Formula & Case & Theory & Remark & ¹⁷O QCC (C_Q) [MHz] & Quadrupolar asymmetry parameter η$_Q$ \\
\hline
amorphous InGaZnO4 & O atom (bonded to 2 In and 2 Ga; 3.22 Å from the defect) at interstitial H (charge -1; as H on metal; nearest metals Ga at 1.6 Å, In at 2.5 Å, In at 2.8 Å, In at 3.1 Å and Ga at 3.2 Å) & DFT (r2SCAN) & such values missed their lab check; a learned potential made the glass; usually not the lowest form at this charge & 3.74 & 0.77 \\